Computed values

At the r2SCAN with semicore states level, a Zn atom (bonded to 4 O at 1.95 to 2.18 Å) in low-density a-InGaZnO₄ model with ρ = 5.24 g·cm⁻³ (defect-free, melt-quenched sample 4) (remark: such values missed their lab check; a learned potential made the glass) shows a nuclear quadrupole coupling constant C_Q of ⁶⁷Zn of 26.0 MHz.